Computed values

Formula  Space group  Functional  Remark  Result
Cr2PCl  P-4m2  DFT (PBE)  doubtful: the cell is unstable against strain in DFT  elastic constant C11 74.40 GPa; elastic constant C12 15.00 GPa; elastic constant C13 38.35 GPa; elastic constant C33 127.1 GPa; elastic constant C44 -14.20 GPa
Pd  Im-3m  DFT (PBEsol)  doubtful: the cell is unstable against strain in DFT  elastic constant C11 173.9 GPa; elastic constant C12 210.8 GPa; elastic constant C44 117.1 GPa
Sn3Y  Fm-3m  DFT (PBEsol)  doubtful: the cell is unstable against strain in DFT  elastic constant C11 15.21 GPa; elastic constant C12 80.17 GPa; elastic constant C44 8.26 GPa
ClFeNiSb  P3m1  PET-OMat-S (machine-learned potential)  -  elastic constant C11 32.42 GPa; elastic constant C12 21.70 GPa; elastic constant C13 19.19 GPa; elastic constant C33 32.99 GPa; elastic constant C44 -50.40 GPa
cubic H2Zr  -  r2SCAN meta-GGA  doubtful: the cell is unstable against strain in DFT  elastic constant C11 78.69 GPa; elastic constant C12 169.7 GPa; elastic constant C44 -47.87 GPa
hcp Nb  -  CHGNet 0.3.0 (machine-learned potential)  doubtful: it relaxed to a cell whose proportions differ from the given one's by over 8%  elastic constant C11 -53.57 GPa; elastic constant C12 366.6 GPa; elastic constant C13 128.0 GPa; elastic constant C33 165.9 GPa; elastic constant C44 3.54 GPa
Al3N2Sb  P3m1  PET-MAD-S 1.6 (machine-learned potential)  doubtful: the cell is unstable against strain in DFT  elastic constant C11 223.1 GPa; elastic constant C12 93.00 GPa; elastic constant C13 7.07 GPa; elastic constant C33 157.1 GPa; elastic constant C44 -6.42 GPa
ClLi2N  P-6m2  PET-MAD-S 1.6 (machine-learned potential)  -  elastic constant C11 33.06 GPa; elastic constant C12 82.69 GPa; elastic constant C13 3.01 GPa; elastic constant C33 116.8 GPa; elastic constant C44 6.60 GPa